DFT results

* 4H-SiC (P63mc), interstitial Pt, 4H polytype, charge -1, spin 1/2, about C1 symmetry, nucleus: Pt with 3 C at 2.01 to 2.30 Å and 5 Si at 2.13 to 2.60 Å, part of the defect, 2.13 Å from the atom with the most spin: PBEsol on HSE06 geometries (remark: transition-metal guests' couplings missed their lab check) average of the three principal values of the ¹⁹⁵Pt hyperfine tensor -39.9 MHz, anisotropic ¹⁹⁵Pt hyperfine coupling constant b (A∥ = a + 2b) 20.3 MHz
* diamond cubic Si (Fd-3m), Pt on Si's site next to Sn on Si's site, charge +1, spin 1/2, about Cs symmetry, nucleus: Pt with 3 Si at 2.34 to 2.35 Å and 1 Sn at 2.59 Å, part of the defect, 2.35 Å from the atom with the most spin: DD-PBE0 on HSE06 geometries (remark: transition-metal guests' couplings missed their lab check; much of the isotropic part may be the PAW potential's error; the orbital term is left out, and may be large) average of the three principal values of the ¹⁹⁵Pt hyperfine tensor -149 MHz